First-principles data

Task: estimate the DFT (PBEsol) result for a stage-1 LiC6(10-10) slab (11.2 Å thick film).
Answer: mean nearest-neighbour (NN) spacing 1.510 Å, slab thickness between the outermost nuclei 9.821 Å and minimum nearest-neighbour distance 1.294 Å

Q: What does DFT (r2SCAN) give for a rock-salt hafnium carbide(110) slab (Fm-3m, No. 225) (8.2 Å thick film)?
A: The E_vac − E_F is 3.72 eV.
In experiments on HfC (Fm-3m), the work function is 3.4 eV.